Calculated properties

| Compound | Space group | Case | Functional | Remark | Surface energy [J/m²] |
|---|---|---|---|---|---|
| BaBi$_4$Ti$_2$Sn$_2$O$_{15}$ | Cmc2$_1$, No. 36 | (010) face | r2SCAN meta-GGA | perhaps lowered by a distortion | 0.8 |
| Tl$_2$LaBr$_5$ | Pnma, No. 62 | (011) face | r2SCAN+rVV10 | - | 0.3 |
| tetragonal lead tin fluoride | - | (001) face | r2SCAN+rVV10 | - | 0.2 |
| Ni2SbAs | P-6m2 | (10-11) surface, no spin | r2SCAN+rVV10 | - | 1.0 |